Calculated properties

## gas-phase reaction InEt3 → InEt2 + Et
a collision-limit estimate on r2SCAN-D4//PBE0-D3(BJ) results
remark: not checked against measurements
log10 of an upper bound on the high-pressure rate constant in s⁻¹ at 200 °C: -3.0
log10 of an upper bound on the high-pressure rate constant in s⁻¹ at 300 °C: 1.0
log10 of an upper bound on the high-pressure rate constant in s⁻¹ at 400 °C: 3.9

## the gas-phase reaction Mo(MeCp)(CO)2(NO) → Mo(MeCp)(CO)2 + NO
a collision-limit estimate on PBE0-D3(BJ) results
remark: not checked against measurements; a ground state's spin is unsure
log10 of an upper bound on the high-pressure rate constant in s⁻¹ at 200 °C: -18.2
log10 of an upper bound on the high-pressure rate constant in s⁻¹ at 300 °C: -11.7
log10 of an upper bound on the high-pressure rate constant in s⁻¹ at 400 °C: -7.1

## gas-phase reaction HfCl3(NEtMe) → HfCl3 + NEtMe
a collision-limit estimate on CCSD(T)//PBE0-D3(BJ) results
remark: not checked against measurements
log10 of an upper bound on the high-pressure rate constant in s⁻¹ at 200 °C: -26.2
log10 of an upper bound on the high-pressure rate constant in s⁻¹ at 300 °C: -18.3
log10 of an upper bound on the high-pressure rate constant in s⁻¹ at 400 °C: -12.7

## gas-phase reaction Zn(tBu)Cl → ZnCl + tBu
a collision-limit estimate on ωB97M(2)//PBE0-D3(BJ) results
remark: not checked against measurements
log10 of an upper bound on the high-pressure rate constant in s⁻¹ at 200 °C: -9.9
log10 of an upper bound on the high-pressure rate constant in s⁻¹ at 300 °C: -4.8
log10 of an upper bound on the high-pressure rate constant in s⁻¹ at 400 °C: -1.2